Calculated properties

Compound  Space group  System  Method  Remark  Result
Gd2Ti2O7  Fd-3m  Hf substituting for Ti, 1 in 8  SCAN+rVV10  doubtful: it includes the strain energy of another functional's geometry  substitution energy E<sub>sub</sub> -1.10 eV
ordered Mg<sub>0.5</sub>Zn<sub>0.5</sub>O (1 0 0)  P4/nmm, no. 129  9.0 Å film  PBEsol  -  CBM depth below vacuum 3.82 eV
Zn13Fe2S6Se9  P1  close pair  TASK  -  net spin magnetisation per cell 8 Bohr magnetons; highest spin moment of any atom 3.600 Bohr magnetons
half-Heusler LiZnAs  F-43m  (110) surface, 16.6 Å film  PBEsol  -  CBM depth below vacuum 3.17 eV